| compound | case | method | result |
|---|---|---|---|
| trigonal LN | -1.5% isotropic strain within the (0001) plane | DFT (LDA) | energy difference ΔE with respect to the unstrained lattice 3.928 meV per atom; average in-plane stress (σ_xx + σ_yy)/2 (tensile > 0) -3.769 GPa |
| Mg2GeSe6S | ultrathin sheet | DFT-PBE | electron affinity 4.59 eV |